crystal  space group  method  result
TiOsP (titanium osmium phosphide)  Ima2  r2SCAN  formation energy -0.9 eV/atom
Mg2SiSe4  Pmn21  HSEsol  calculated least direct gap 3.64 eV; density 3.56 g/cm³; energy above competing phases 64 meV/atom
YSiI  P-3m1  r²SCAN+rVV10  formation energy -1.2 eV/atom
Li3Zr5N7 (lithium zirconium nitride)  P3m1  r2SCAN  volume 12 Å³/atom
La4BiO4I  C2/m  r²SCAN+rVV10  magnetic moment 0.0 μB/atom
MnPO4  C2221  r²SCAN+rVV10  calculated least direct gap 1.96 eV
Cs2Au3O2Cl  R-3m  PBE  volume 33 Å³/atom
K2CuAs (potassium copper arsenide)  Cmcm  r2SCAN  density 3.24 g/cm³; energy above competing phases -25 meV/atom; cohesive energy 2.57 eV/atom